Simulation summary

Within revPBE, BaCd2SbBi in P3m1, No. 156 (remark: doubtful) is found to have a density of states within about 0.2 eV of the Fermi energy of 0.055 states/eV per atom.
The (0 0 1) surface plane of Sr2CuO4 (strontium copper oxide) in I4/mmm, No. 139 (d_slab = 12.2 Å) was studied in DFT-PBEsol, where its density of states within about 0.2 eV of the Fermi energy equals 0.598 states/eV per atom.
Within DFT (r2SCAN), the (0 0 1) surface plane of TiV3O8 (titanium vanadium oxide) in Immm, No. 71 (d_slab = 9.8 Å) is found to have a density of states within about 0.2 eV of the Fermi energy of 0.334 states/eV per atom, a degree of spin polarisation around E_F of 100 % and a largest local magnetic moment (spin contribution) of 1.213 μ_B.
The (1 1 0) surface plane of Hf4TiN5 (hafnium titanium nitride) in I4/mmm, No. 139 (d_slab = 6.7 Å) was studied in DFT-PBEsol, where its density of states within about 0.2 eV of the Fermi energy equals 0.363 states/eV per atom.
Within DFT (LDA), the (1 0 0) surface plane of RuCoNiSi6 (ruthenium cobalt nickel silicide) in Imm2, No. 44 (d_slab = 7.6 Å) is found to have a density of states within about 0.2 eV of the Fermi energy of 0.490 states/eV per atom.
The (1 0 0) surface plane of tungsten diphosphide (WP2) in C2/m, No. 12 (d_slab = 14.9 Å) was studied in DFT (LDA), where its density of states within about 0.2 eV of the Fermi energy equals 0.439 states/eV per atom.
the Fe-Ni compound Fe2Ni3 in R-3m, No. 166 was studied in DFT-PBEsol, where its density of states within about 0.2 eV of the Fermi energy equals 0.881 states/eV per atom, its degree of spin polarisation around E_F equals -47.10 % and its largest local magnetic moment (spin contribution) equals 2.435 μ_B.
The (1 1 0) surface plane of bcc tantalum metal (d_slab = 4.6 Å) was studied in DFT-PBEsol, where its density of states within about 0.2 eV of the Fermi energy equals 1.482 states/eV per atom.